clean (0001) surface of ruthenium, methoxo(methyl)bis(methylcyclopentadienyl)hafnium adsorbed on a full inhibitor layer of bis(dimethylamino)dimethylsilane (bound by SiMe2(NMe2)2 → SiC6H17N2* + ½ H2; 1.9 per nm²), surface cell area 1.57 nm², p = 10 Pa; transition-state theory on rev-vdW-DF2//r2SCAN+rVV10 (remark: not checked against measurements; with estimated vibrations); log10 of the equilibrium fractional coverage by the intact molecule at 250 °C, ignoring reactions: -9.0
the gas-phase reaction SiCl3(CH2CH2CH3) + Si(OH)3(Si(OH)3) → Si(OH)3(SiCl2(CH2CH2CH3)) + SiCl(OH)3, second reactant: a molecular model of an oxygen vacancy, which is an Si-Si bond; surface modeled: silica; r2SCAN-D4//ωB97X-D3(BJ) (remark: not checked against measurements; another of the model's groups binds in the highest saddle, which may lie too low); ΔH‡(298 K) relative to separated reactants on the singlet surface: 183.4 kJ/mol